Calculated properties

Within transition-state theory on ωB97M-V//r2SCAN+rVV10, the reaction F* + HfCp(NMe2)3 → NMe2* + Hf(C5H5)F(NMe2)2 (HfCp(NMe2)3 = (cyclopentadienyl)tris(dimethylamido)hafnium) on HfO2 (amorphous, 6.7 surface F per nm²) (1.19 nm² periodic slab, gas held at 10 Pa) (remark: not checked against measurements; one patch of a glass that a learned potential made; the slab has a lower form) is found to have a Arrhenius activation energy of desorption of the gaseous product (250 °C) of 1.53 eV and a log10 of the rate constant of desorption of the gaseous product in s⁻¹ (250 °C) of 5.6.
Within transition-state theory on HSE06-D3(BJ)//r2SCAN+rVV10, the reaction [C6H5O]* + MoCl5 → Cl* + [C6H5O]MoCl4 at a full inhibitor layer of phenol (bound by phenol + OH* → C6H5O* + H2O; 4.1 per nm²), less one molecule per cell, on amorphous SiO2 surface bearing 4.1 OH groups per nm² (1.45 nm² periodic slab, gas held at 10 Pa) (remark: not checked against measurements; one patch of a glass that a learned potential made; the slab has a lower form; with estimated vibrations) is found to have a Arrhenius activation energy of desorption of the gaseous product (400 °C) of 1.03 eV and a log10 of the rate constant of desorption of the gaseous product in s⁻¹ (400 °C) of 11.9.